Calculated properties

Within r2SCAN, a (10-10)-oriented surface of Rh3Sn in P6_3/mmc, #194 (4.8 Å film) is found to have an avg. NN distance rNN of 2.626 Å, a slab thickness d between the centres of the outermost atoms of 3.197 Å and a minimum nearest-neighbour distance of 2.588 Å.
Within HSE06, InGaPAs in P2 is found to have a calculated max. energy gap near EF of 1.187 eV and a calculated energy gap between occupied and unoccupied states of 1.187 eV.
Within PET-OMat-S (machine-learned potential), a (010)-oriented surface of CaMg2S3 in Immm, #71 (8.1 Å film) is found to have a surface formation energy of 0.36 J m⁻².
A (10-10)-oriented surface of ZrCoC in P-62m, #189 (5.1 Å film) was studied in r2SCAN+SOC, where its total magnetic moment per atom equals 0.32 Bohr magnetons per atom.
Within BEEF-vdW, ordered ZnSe0.25Te0.5S0.25 in Cm, #8 is found to have an effective mass of electrons of 0.10 m_0.
An In atom occupying a Zr lattice site (In_Zr) in K2SnZrSe4 in P2/m, #10 (1 in 4) was studied in r2SCAN+rVV10 (remark: doubtful: it includes the strain energy of another functional's geometry), where its energy of substitution equals 2.83 eV.
Within PET-MAD-S 1.6 (machine-learned potential), Nb3TeSe in Fmm2, #42 (remark: doubtful: it includes the strain energy of another functional's geometry) is found to have an energy of mixing ΔE_mix (reference states: Nb3Te2 and Nb3Se2, both in space group I4/mmm) of -0.048 meV/atom.
A Co atom occupying a Cu lattice site (Co_Cu) in wurtz-stannite MgCu2SiSe4 (1 in 8) was studied in r2SCAN+rVV10, where its total spin moment ms of the cell equals 2 Bohr magnetons and its maximum local spin moment equals 1.869 Bohr magnetons.
Within PBEsol, Pt4NiCu5 in C2/m is found to have a unit cell dimension a of 13.41 Å, a b lattice parameter of 3.767 Å, a lattice parameter c of 5.229 Å, a mass density of 14.96 g/cc, an avg. NN distance rNN of 2.566 Å and an angle between the a and c axes of the conventional cell of 103.7 °.
Within PET-OMat-S+D3(BJ) (machine-learned potential), MgAl2SeS3 in Cm, #8 is found to have a shear sound speed (polycrystalline) of 2.796 km s⁻¹ and a θD^el of 332.0 K.
Within MGGAC, an Au atom occupying a Mg lattice site (Au_Mg) in double perovskite Ba2MgMoO6 (1 in 4) (remark: doubtful) is found to have a total spin moment ms of the cell of 1 Bohr magnetons and a maximum local spin moment of 0.564 Bohr magnetons.
A neutral Fe vacancy (V_Fe) (site 2 of 4) in MgSc3Fe8 in R3m, #160 (36-atom cell) was studied in PBEsol+DMFT, where its max. long-lived d moment (PM state) equals 0.999 Bohr magnetons and its highest instantaneous on-site magnetic moment of the d electrons equals 2.008 Bohr magnetons.
A Mg atom occupying a Ge lattice site (Mg_Ge) in GeSb2Te4 in R3m, #160 (25% Mg) was studied in r2SCAN+rVV10, where its unit cell dimension a equals 4.230 Å, its lattice parameter c equals 42.74 Å, its mean dopant–neighbour distance over the 3 closest atoms equals 2.849 Å and its volume change per atom equals 0.007 %.
Within r2SCAN, a neutral O interstitial defect (O_i) in BaCuN in P-1, #2 (36-atom cell) is found to have a calculated energy gap between occupied and unoccupied states of 0.000 eV.
A (100)-oriented surface of ZrTiSn in I4/mmm, #139 (7.9 Å film) was studied in PET-OMat-S (machine-learned potential), where its surface formation energy equals 1.69 J m⁻².
The (001) surface of Ni5Al in Pmmn (9.9 Å film) was studied in HSEsol, where its calculated energy gap equals 0.00 eV.